DFT results

SrNi2 in C2/m / r²SCAN / hyperbolic bandwidth: 0.00 eV / mean ε2 over 800–2500 nm (interband only, no Drude term): 36
HfZrAuN in Cmcm / r²SCAN / electronic density of states at the Fermi level N(E<sub>F</sub>): 0.24 per eV per atom
PuTiO<sub>3</sub>Cl in C2/m, monoclinic / r²SCAN / density of states effective mass for electrons: 5.3 m0 / N<sub>c</sub> at room temperature: 3.1e+20 per cm³ / splitting between the lowest CB and the next like-spin CB: 0.01 eV / separation between the spin-up and spin-down conduction band minima: 0.16 eV / m<sub>h</sub>*: 37 m0 / hole density-of-states effective mass: 13 m0
CaHg(CO3)2 in R-3 / r²SCAN / calculated minimum direct band gap with spin-orbit coupling: 3.36 eV